{"formula": "Al2GeSe (101)", "sg": "I-42d, #122", "case": "outermost layer a half-occupied layer of Al, subsurface Se, from the bulk band edges", "xc": "r2SCAN", "EA [eV]": 3.55}
{"formula": "KZn(HPO4)(H2PO4)·H2O (100)", "sg": "P-1, #2", "case": "outermost layer H, subsurface O (out of HO2), HO (out of HO2) and HO, from the bulk band edges", "xc": "HSE06", "EA [eV]": 2.37}
{"formula": "Bi2AsS2 (20-3)", "sg": "C2/m, #12", "case": "outermost layer S, subsurface S and As, from the bulk band edges", "xc": "HSE06", "EA [eV]": 4.63}
{"formula": "Ca2HfS4 (010)", "sg": "Cmmm, #65", "case": "outermost layer S, subsurface 2 Ca, from the bulk band edges", "xc": "r2SCAN", "EA [eV]": 3.32}
{"formula": "barium tellurate (001)", "sg": "P2_1/c, #14", "case": "outermost layer O, subsurface Ba, from the bulk band edges", "xc": "HSE06", "EA [eV]": 2.21}
{"formula": "chalcopyrite AgAlSe2", "sg": "I-42d", "case": "(102) surface, ending in Se over Ag2Al2Se2, from the bulk band edges", "xc": "r2SCAN", "EA [eV]": 4.24}
{"formula": "Ca3InN3 (001)", "sg": "Cmcm, #63", "case": "outermost layer Ca3InN3, subsurface Ca3InN3, from the bulk band edges", "xc": "r2SCAN", "EA [eV]": 3.13}
{"formula": "AgZnInSe3 (010)", "sg": "Cm, #8", "case": "outermost layer AgZnInSe3, subsurface AgZnInSe3, from the bulk band edges", "xc": "HSE06", "EA [eV]": 4.68}
{"formula": "RhSbP", "sg": "P21/c", "case": "(010) surface, ending in SbP over Rh, from the bulk band edges", "xc": "HSE06", "EA [eV]": 4.66}
{"formula": "Sr3LaRhO6", "sg": "R-3c", "case": "(01-12) surface, ending in half a plane of SrLa over O, from the bulk band edges", "xc": "HSE06", "remark": "The ionisation energy lies outside the usual range, so it may be wrong", "EA [eV]": -1.48}
{"formula": "MgV4O10·4H2O", "sg": "P-1", "case": "(100) surface, ending in O over H, from the bulk band edges", "xc": "HSE06", "EA [eV]": 4.40}
{"formula": "iron vanadate-II (011)", "case": "outermost layer 3 O, subsurface O, from the bulk band edges", "xc": "r2SCAN+U", "EA [eV]": 5.90}
{"formula": "simmonsite Na2LiAlF6 (001)", "case": "outermost layer F, subsurface 2 Na, from the bulk band edges", "xc": "r2SCAN", "EA [eV]": -0.55}
{"formula": "lanthanum oxybromide (001)", "sg": "P4/nmm, #129", "case": "outermost layer Br, subsurface La, from the bulk band edges", "xc": "r2SCAN", "EA [eV]": 3.05}
{"formula": "Na2UTe2O10", "sg": "C2/m", "case": "(20-1) surface, ending in O over Na, from the bulk band edges", "xc": "r2SCAN", "EA [eV]": 5.17}
{"formula": "Sr3Ga2O6", "sg": "I4/mmm", "case": "(103) surface, ending in O over Sr, from the bulk band edges", "xc": "HSE06", "EA [eV]": 3.19}
{"formula": "LaCuMnSe3 (101)", "sg": "P2_1/m, #11", "case": "outermost layer Se, subsurface Mn, from the bulk band edges", "xc": "r2SCAN", "EA [eV]": 4.45}
{"formula": "TlErS2", "sg": "R-3m", "case": "(10-110) surface, ending in S over TlEr, from the bulk band edges", "xc": "HSE06", "remark": "4f levels left out", "EA [eV]": 2.99}
{"formula": "LiMnVF6 (110)", "sg": "P4_2nm, #102", "case": "outermost layer F, subsurface 2 F, from the bulk band edges", "xc": "r2SCAN+U", "EA [eV]": 5.37}
{"formula": "Bi2OSe2", "sg": "P4/nmm", "case": "(001) surface, ending in Se over Bi, from the bulk band edges", "xc": "r2SCAN+rVV10", "EA [eV]": 4.59}
{"formula": "Cs2Al2O(PO4)2 (001)", "sg": "P-1, #2", "case": "outermost layer O, subsurface Cs, from the bulk band edges", "xc": "r2SCAN", "EA [eV]": 0.96}
{"formula": "rubidium perrhenate (112)", "sg": "I4_1/a, #88", "case": "outermost layer O, subsurface O and O, from the bulk band edges", "xc": "HSE06", "EA [eV]": 2.93}
{"formula": "Y6OsI10 (11-3)", "sg": "P-1, #2", "case": "outermost layer 4 I (out of Y4OsI10), subsurface Y, Y4OsI6 (out of Y4OsI10) and Y, from the bulk band edges", "xc": "HSE06", "EA [eV]": 3.83}
{"formula": "antimony oxychloride (001)", "sg": "P2_1/c, #14", "case": "outermost layer SbO, subsurface Cl, from the bulk band edges", "xc": "HSE06", "EA [eV]": 2.52}
{"formula": "CuGeF6 (10-1)", "sg": "P-1, #2", "case": "outermost layer F, subsurface 2 F, from the bulk band edges", "xc": "HSE06", "EA [eV]": 5.48}
{"formula": "ZnBe2S3 (132)", "sg": "Fdd2, #43", "case": "outermost layer ZnBe2S3, subsurface ZnBe2S3, from the bulk band edges", "xc": "HSE06", "EA [eV]": 2.86}
{"formula": "sodium trihydrogen selenite (10-1)", "sg": "P2_1/c, #14", "case": "outermost layer H (out of HO), subsurface O, O (out of HO), O, NaHSe2, O and HO, from the bulk band edges", "xc": "r2SCAN", "EA [eV]": 2.59}
{"formula": "La3WO6(BO3)", "sg": "P6_3, #173", "case": "(10-10) facet, outermost layer 2 O, subsurface O, from the bulk band edges", "xc": "HSE06", "EA [eV]": 3.14}
{"formula": "CdS", "sg": "R3m", "case": "(01-12) surface, ending in half a plane of Cd over S, from the bulk band edges", "xc": "r2SCAN+rVV10", "EA [eV]": 4.95, "lab value": "CdS (P63mc): electron affinity 4.5 eV (approximate value)"}
{"formula": "ordered Mg0.5Cd0.5Te (11-3)", "sg": "Cm, #8", "case": "outermost layer MgCdTe2, subsurface MgCdTe2, from the bulk band edges", "xc": "r2SCAN+rVV10", "EA [eV]": 3.79}
{"formula": "stannite-type CuZn2InS4 (110)", "case": "outermost layer S, subsurface 2 Zn, from the bulk band edges", "xc": "HSE06", "EA [eV]": 4.19}
{"formula": "C2H5KN3O3PS2 (001)", "sg": "P-1, #2", "case": "outermost layer H, subsurface HS, from the bulk band edges", "xc": "HSE06", "EA [eV]": 1.53}